Computed values

reaction Ru(C6H6)(chd)* → Ru(chd)* + C6H6* on Ru(10-15), chd: 1,3-cyclohexadiene
functional: harmonic transition-state theory on RPBE//rev-vdW-DF2
remark: an adsorbate's ring lies on the surface, and has nearly left its metal; no saddle, as the path falls straight to the products
base-10 logarithm of the forward reaction rate constant in s⁻¹ at 200 °C: 13.0
base-10 logarithm of the forward reaction rate constant in s⁻¹ at 300 °C: 13.1
base-10 logarithm of the forward reaction rate constant in s⁻¹ at 400 °C: 13.1